Calculated properties

We ran DFT (r2SCAN) on a neutral N vacancy defect in TiV₂N in P4/nmm (cell size N_atoms = 32) and found that its density of states within about 0.4 eV of the Fermi energy is 0.863 states/eV per atom.
We ran rVV10 on a neutral Ge vacancy defect in GaGeSb in P3̄m1 (cell size N_atoms = 24) and found that its density of states within about 0.4 eV of the Fermi energy is 0.295 states/eV per atom.
When P at the B position in LaRu₂In₂B in P4/mmm (sublattice concentration 1/4) is calculated with DFT (PBEsol), the density of states within about 0.4 eV of the Fermi energy is 0.483 states/eV per atom.
We ran DFT (PBEsol) on a neutral Sr vacancy (next to 2 Ag, 2 Ge and 8 Si) in Sr2AgGeSi2 in Fmmm (24-atom cell) and found that its density of states within about 0.4 eV of the Fermi energy is 0.343 states/eV per atom.
We ran vdW-DF2 on Z-phase NbCrN and found that its density of states within about 0.4 eV of the Fermi energy is 0.401 states/eV per atom.
We ran hybrid DFT (HSE06) on Nb3N2 in R-3c and found that its density of states within about 0.4 eV of the Fermi energy is 0.357 states/eV per atom.
We ran DFT (r2SCAN) on Au substituting for Ag in Co7Ag in P1 (1 in 4) and found that its density of states within about 0.4 eV of the Fermi energy is 0.790 states/eV per atom, its DOS spin polarization near E_F is -66.13 %, its M_tot per cell is 50.46 Bohr magnetons and its maximum site-projected spin moment is 1.943 Bohr magnetons.
When a neutral Pd vacancy defect in VPdS₂ in P6̄m2 (cell size N_atoms = 36) is calculated with hybrid DFT (HSE06), the density of states within about 0.4 eV of the Fermi energy is 0.421 states/eV per atom.
We ran hybrid DFT (HSE06) on Ni substituting for Rh (next to 8 Rh and 4 V) in VRh6Ga in P4/mmm (1 in 24) and found that its density of states within about 0.4 eV of the Fermi energy is 0.490 states/eV per atom.
When AuIn in P6₃/mmc is calculated with GAM, the density of states within about 0.4 eV of the Fermi energy is 0.406 states/eV per atom.
We ran DFT (r2SCAN) on neutral Cr on the Ti site in TiV₂Cr in P4/mmm (cell size N_atoms = 32) and found that its density of states within about 0.4 eV of the Fermi energy is 1.348 states/eV per atom.
When a neutral Al-on-Ti antisite in TiAl2 in Pmmn (24-atom cell) is calculated with DFT (LDA), the density of states within about 0.4 eV of the Fermi energy is 0.677 states/eV per atom.